Calculated properties

| Compound | System | Functional | Remark | Result |
|---|---|---|---|---|
| gas-phase ligand-exchange reaction Nb(N(CH3)2)5 + Al(CH3)3 → Nb(N(CH3)2)4(CH3) + Al(N(CH3)2)(CH3)2 | - | ωB97M-V//ωB97X-D3(BJ) | not checked against measurements | molar reaction enthalpy Δ_rH at T = 298 K -11.0 kJ/mol; reaction Gibbs energy Δ_rG at 100 °C and 1 bar -19.1 kJ/mol; reaction Gibbs energy Δ_rG at 200 °C and 1 bar -21.2 kJ/mol; reaction Gibbs energy Δ_rG at 300 °C and 1 bar -23.2 kJ/mol; reaction Gibbs energy Δ_rG at 400 °C and 1 bar -25.3 kJ/mol |
| F-doped amorphous In-Zn-O (one F_O, In:Zn = 1:2) | on a fourfold-coordinated O site with Zn (1.92, 1.99, 2.08 Å) and In (2.10 Å) neighbors in the pristine host | DD-PBE0 | a learned potential made the glass; not checked against measurements; one site in one model; one of its charges may have a lower form | charge-state transition level (+/−) under the CBM -0.81 eV |